Compound, Symmetry, System, Method, Result
Co₃Au₃Sn₂, P6̄m2, +3% isotropic strain within the (0001) plane, PBE, density of states within about 0.2 eV of the Fermi energy 1.065 states/eV per atom; degree of spin polarisation around E_F -56.53 %; maximum site-projected spin moment 1.164 μ_B
Nb₂Ti₂CN₃, Cmmm, uniaxial strain ∥ [001]: -0.75%, PBE, "density of states within about 0.2 eV of the Fermi energy 0.400 states/eV per atom; E(ε) − E(0) 0.787 meV/atom; σ (uniaxial, tension positive) -3.007 GPa"